the gas-phase dissociation SiH(OMe)⁻ → Si(OMe) + H⁻ by ωB97M-V//ωB97X-D3(BJ) (remark: not checked against measurements) → dissociation energy (T = 0 K) 2.73 eV
gas-phase dissociation GeCl2(NEtMe)⁻ → GeCl2⁻ + NEtMe by ωB97M-V//ωB97X-D3(BJ) (remark: not checked against measurements) → dissociation energy (T = 0 K) 2.78 eV
cubic Sc2O3 (Ia-3), B on Sc's site, on the 24d site with 6 O neighbours at a mean 2.12 Å by DD-RSH-CAM (remark: a charge may not be stable) → zero-phonon energy for electron capture at a centre of charge +1 5.16 eV, lattice relaxation energy for electron capture by the +1 charge state 1.35 eV, average vibrational quantum for electron capture by a centre of charge +1 62 meV, Huang–Rhys factor (lower bound) for electron capture in the +1 charge state 21.9, classical barrier for electron capture by multiphonon emission at a center of charge +1 2.68 eV, emission peak energy for radiative electron capture in charge state +1 3.81 eV
Lu-substituted wurtzite Al₀.₆₇Sc₀.₃₃N (16.7% cation-site substitution), stress-free, one quasi-random Al24Sc16Lu8N48 cell by HSE06 (remark: the same calculation in r2SCAN+rVV10 missed its lab check) → ε∞ perpendicular to c 5.02, out-of-plane optical dielectric constant (parallel to c) 5.26
complexation equilibrium [MoCl₃(OH)(H₂O)₂] + H⁺ + Cl⁻ ⇌ [MoCl₄(H₂O)₂] + H₂O in aqueous medium by ωB97M-V/SMD//B3LYP-D4 with no outer waters and a literature proton hydration energy (remark: not checked against measurements, and ωB97M-V/SMD's mean absolute error on binding constants is 8.1 log units) → log_10 K (25 °C) -0.9, standard Gibbs free energy of reaction at 25 °C 5.1 kJ/mol
GeH → Ge + H (gas phase) by r2SCAN-D4//ωB97X-D3(BJ) (remark: not checked against measurements; an atom's spin-orbit lowering may be too small) → 0 K bond dissociation energy 2.81 eV
amorphous oxide of Ga and Zn in the atomic ratio 2:1, O atom (bonded to 2 Ga and 2 Zn; 2.88 Å from the defect) at an O vacancy holding one H (charge +1; as H on metal; the missing O was bonded to 2 Ga and 1 Zn; nearest metals Ga at 1.8 Å, Zn at 2.0 Å, Ga at 2.5 Å, Zn at 3.1 Å and Ga at 3.3 Å) by r²SCAN (remark: such values missed their lab check; a learned potential made the glass) → ¹⁷O quadrupole coupling C_Q (eQV_zz/h) 4.34 MHz, EFG asymmetry parameter η 0.13
ceria (CeO2) (Fm-3m), interstitial Zn by DD-RSH-CAM → distance between Zn and its nearest neighbor O in the +2 charge state 2.02 Å, distance between Zn and its nearest neighbor O in the +1 charge state 2.02 Å
gas-phase dissociation Pt(CO)2(CNMe) → Pt(CO)2 + CNMe, CNMe: methyl isocyanide by B2GP-PLYP-D3(BJ)//ωB97X-D3(BJ) (remark: not checked against measurements) → 0 K bond dissociation energy 1.26 eV
gas-phase reaction Al(CH3CH(CH3)O)(CH3)2 + Si(O)(OSiH3)3 → Al(CH3C(CH3)O)(CH3)2 + Si(OH)(OSiH3)3, second reactant: a molecular model of a non-bridging oxygen, which is an Si-O radical; surface modeled: silica by PW6B95-D3(BJ)//ωB97X-D3(BJ) (remark: not checked against measurements; the pair has a much lower bound form, so the molecule may stay on the site instead) → enthalpy of reaction at 298 K -124.5 kJ/mol
Si, Mg_Si, net spin 3 μB at charge +1 and 2 μB at charge 0 by HISS + one-dimensional multiphonon theory with HSE06 coupling (remark: the spin is unsure; such values missed their lab check badly, and real capture can be far faster) → σp (direct multiphonon, 300 K, q = 0) 8.7e-15 cm²
polar orthorhombic (Pca21) Hf0.5Zr0.5O2 with Ce on 3.12% of the cation sites, stress-free, one quasi-random Zr16Hf15CeO64 cell, uniform polarization reversal with the polar and spacer layers swapping roles by HSE06 on r2SCAN+rVV10 geometries (remark: not checked against measurements; may be too low, as this method's own top may lie elsewhere; another path to the same state is lower) → activation barrier for ferroelectric switching 44.9 meV per formula unit